{"compound": "SnGe2SSeTe", "space_group": "Cm", "method": "optB88-vdW", "average electron effective mass [m0]": 0.20}
{"compound": "Ca2LaTaSe6", "space_group": "R-3", "method": "GGA-PBEsol", "remark": "doubtful", "average electron effective mass [m0]": 0.41}
{"compound": "MgZnSe2", "space_group": "I-42d", "method": "r2SCAN meta-GGA", "average electron effective mass [m0]": 0.18}
{"compound": "zinc silicon nitride", "space_group": "R-3m", "method": "r2SCAN meta-GGA", "average electron effective mass [m0]": 0.42}
{"compound": "CsCuCdTe2", "space_group": "Cmme", "method": "r2SCAN meta-GGA", "average electron effective mass [m0]": 0.46}
{"compound": "Mg3ZnO2S2", "space_group": "Pmm2", "method": "HISS", "average electron effective mass [m0]": 0.33}
{"compound": "Mg2CdZnTe4", "space_group": "P-4m2", "method": "LDA+U", "average electron effective mass [m0]": 0.12}
{"compound": "InAl2P2Sb", "space_group": "Imm2", "method": "r2SCAN meta-GGA", "average electron effective mass [m0]": 0.34}
{"compound": "K2InH5", "space_group": "P4/mmm", "method": "DFT-LDA", "remark": "doubtful: the gap is so narrow that the bands may be inverted", "average electron effective mass [m0]": 0.38}
{"compound": "NaLiTiTeO6", "space_group": "R3", "method": "r²SCAN+D3(BJ)-ATM", "remark": "doubtful", "average electron effective mass [m0]": 1.18}
{"compound": "TeSe3O8", "space_group": "C2", "method": "r²SCAN+D3(BJ)-ATM", "remark": "doubtful", "average electron effective mass [m0]": 1.97}
{"compound": "GeSiS4", "space_group": "I-4", "method": "DFT-LDA", "average electron effective mass [m0]": 0.62}
{"compound": "Ca8N4Se", "space_group": "F-43m", "method": "r2SCAN meta-GGA", "average electron effective mass [m0]": 1.24}
{"compound": "Li3PSe4", "space_group": "P-43m", "method": "HSE06 hybrid DFT", "average electron effective mass [m0]": 0.71}
{"compound": "Ba2HfO4", "space_group": "Pbam", "method": "r²SCAN+rVV10", "average electron effective mass [m0]": 0.57}
{"compound": "HfPt2S5Se", "space_group": "P3m1", "method": "HSE06+D3(BJ)", "average electron effective mass [m0]": 0.44}